First-principles data

Task: estimate the r²SCAN result for NiP8Ta (P-31c).
Answer: shear modulus 98.4 GPa, modulus of elasticity 239 GPa, ν 0.21, mass per unit volume 5.32 g/cm^3, bulk modulus 138 GPa and universal anisotropy index A^U 0.14

Q: What does r²SCAN give for LaPd2Zn2 (I4/mmm)?
A: The shear modulus is 13.6 GPa, the modulus of elasticity is 39.1 GPa, the ν is 0.43, the mass per unit volume is 8.24 g/cm^3, the bulk modulus is 95.5 GPa and the universal anisotropy index A^U is 2.2.

Task: estimate the r²SCAN result for SrLaPd4Sn2 (P-6m2).
Answer: shear modulus 29.0 GPa, modulus of elasticity 75.6 GPa, ν 0.31, mass per unit volume 8.00 g/cm^3, bulk modulus 59.2 GPa and universal anisotropy index A^U 0.67

Task: estimate the r²SCAN result for In2La3Zn3 (Cmcm).
Answer: shear modulus 28.6 GPa, modulus of elasticity 72.7 GPa, ν 0.27, mass per unit volume 6.73 g/cm^3, bulk modulus 52.7 GPa and universal anisotropy index A^U 0.45

Q: What does r²SCAN give for PdZn15 (P-6m2)?
A: The shear modulus is 48.5 GPa, the modulus of elasticity is 126 GPa, the ν is 0.30, the mass per unit volume is 8.08 g/cm^3, the bulk modulus is 105 GPa and the universal anisotropy index A^U is 0.27.

Task: estimate the r²SCAN result for HfPd2Zr (Amm2).
Answer: shear modulus 37.4 GPa, modulus of elasticity 104 GPa, ν 0.39, mass per unit volume 10.7 g/cm^3, bulk modulus 150 GPa and universal anisotropy index A^U 5.1

Q: What does r2SCAN+rVV10 give for La3Sb5Sc (P6_3/mcm)?
A: The shear modulus is 36.5 GPa, the modulus of elasticity is 91.9 GPa, the ν is 0.26, the mass per unit volume is 6.94 g/cm^3, the bulk modulus is 63.5 GPa and the universal anisotropy index A^U is 0.07.

Task: estimate the r²SCAN result for GaNi6V (P4/mmm).
Answer: shear modulus 109 GPa, modulus of elasticity 281 GPa, ν 0.29, mass per unit volume 8.98 g/cm^3, bulk modulus 222 GPa and universal anisotropy index A^U 0.66

Q: What does r²SCAN give for Ag3BaGa (Fmm2)?
A: The shear modulus is 10.6 GPa, the modulus of elasticity is 29.8 GPa, the ν is 0.41, the mass per unit volume is 7.31 g/cm^3, the bulk modulus is 55.3 GPa and the universal anisotropy index A^U is 26.

Task: estimate the r2SCAN+rVV10 result for LiBrO4·3H2O (P63mc).
Answer: shear modulus 15.7 GPa, modulus of elasticity 39.5 GPa, ν 0.26, mass per unit volume 2.48 g/cm^3, bulk modulus 25.4 GPa and universal anisotropy index A^U 0.52

Task: estimate the r²SCAN result for AgO4Ru (I4_1/a).
Answer: shear modulus 18.2 GPa, modulus of elasticity 49.3 GPa, ν 0.36, mass per unit volume 5.85 g/cm^3, bulk modulus 55.6 GPa and universal anisotropy index A^U 0.31

Task: estimate the r²SCAN result for CuPd4Y5 (P4/mmm).
Answer: shear modulus 33.1 GPa, modulus of elasticity 88.6 GPa, ν 0.34, mass per unit volume 7.28 g/cm^3, bulk modulus 91.8 GPa and universal anisotropy index A^U 0.02